First-principles data

At the AM05 level, HfNa2Cs2S4 (C222, #21) shows a mh* (harmonic average over directions) of 1.918 m_e.
At the rev-vdW-DF2 level, Sc2CF2 (R-3m, #166) (+1.5% shear strain between [11-20] and [0001]) (remark: doubtful) shows a mh* (harmonic average over directions) of 1.069 m_e.
At the GGA-PBEsol level, double perovskite YBa2SbO6 (Fm-3m, #225) (+2.25% shear strain between [110] and [001]) (remark: doubtful) shows a mh* (harmonic average over directions) of 1.258 m_e.
At the r2SCAN+D3(BJ) level, SiBr4 (silicon tetrabromide) (I-43m, #217) (at 0.5 GPa) shows a mh* (harmonic average over directions) of 1.386 m_e.
At the LDA+U level, SrSnTi2O6 (R3) (on the lattice of SrSnHf2O6) shows a mh* (harmonic average over directions) of 1.210 m_e.
According to r2SCAN+D3(BJ), C2H6Mg (P2_1/c, #14) (remark: doubtful) has a mh* (harmonic average over directions) of 2.519 m_e.
At the GGA-PBEsol level, Bi2Ag2Pb2Se3S3 (Pm, #6) shows a mh* (harmonic average over directions) of 0.387 m_e.
At the BEEF-vdW level, CB4Cl6O (R3m, #160) (at 1 GPa) (remark: doubtful) shows a mh* (harmonic average over directions) of 6.693 m_e.
According to DFT-LDA, PtMg2O4 (Cmmm, #65) has a mh* (harmonic average over directions) of 1.544 m_e.
At the LDA+U level, Hg2SO4 (mercurous sulfate) (P2/c, #13) shows a mh* (harmonic average over directions) of 0.498 m_e.
At the SCAN level, Pb2GeO4 (lead orthogermanate) (Pnma, #62) shows a mh* (harmonic average over directions) of 1.482 m_e.
According to r2SCAN meta-GGA, TaAl2PO8 (Cmmm, #65) (at 6 GPa) has a mh* (harmonic average over directions) of 1.797 m_e.
According to r2SCAN+D3(BJ), C3IN (P2_1/m, #11) has a mh* (harmonic average over directions) of 2.088 m_e.
At the rev-vdW-DF2 level, beta-PbO (Pbcm) (+2.4% biaxial strain in the (100) plane) shows a mh* (harmonic average over directions) of 2.214 m_e, a ΔE vs. the undeformed cell of 5.424 meV/atom and a ⟨σ∥⟩ (tension positive) of 1.941 GPa.
At the PBEsol+D3 level, C4H9N7 (P2_1/m, #11) (remark: doubtful) shows a mh* (harmonic average over directions) of 8.328 m_e.
According to GGA-PBEsol, Al5In2P6As (R3m, #160) has a mh* (harmonic average over directions) of 0.316 m_e.